{"formula": "tetragonal LaRu4B4", "sg": "P42/n", "case": "Ca_{La}, 1 in 4", "xc": "DFT-r2SCAN", "ΔE_sub [eV]": 1.10}
{"formula": "monoclinic La4BiAs2", "sg": "P21/m", "case": "Al_{As}, 1 in 8", "xc": "SevenNet-0 (machine-learned potential)", "ΔE_sub [eV]": 3.27}
{"formula": "rhombohedral SrTa3O6", "sg": "R3m", "case": "W_{Ta}, 1 in 15", "xc": "optB88-vdW", "remark": "doubtful: it includes the strain energy of another functional's geometry", "ΔE_sub [eV]": 2.11}
{"formula": "BaSb₂B₂O₇", "sg": "R32", "case": "B-site Zn, 1 in 6", "xc": "DFT-r2SCAN", "ΔE_sub [eV]": 4.43}
{"formula": "tetragonal In3S4", "sg": "I41/amd", "case": "Fe_{In} (4-fold site), 1 in 12", "xc": "DFT (LDA)", "remark": "doubtful: it includes the strain energy of another functional's geometry", "ΔE_sub [eV]": 0.23}
{"formula": "Co2AlSi2", "sg": "P-3m1", "case": "As substituting for Co, 1 in 12", "xc": "DFT-r2SCAN", "ΔE_sub [eV]": 3.85}
{"formula": "rock-salt ZrN", "sg": "Fm-3m", "case": "Sb substituting for Zr, 1 in 16", "xc": "r²SCAN+D3(BJ)-ATM", "ΔE_sub [eV]": 7.26}
{"formula": "tetragonal Hf3Te2", "sg": "I4/mmm", "case": "K_{Hf} (13-fold site), 1 in 15", "xc": "r²SCAN+rVV10", "ΔE_sub [eV]": 2.54}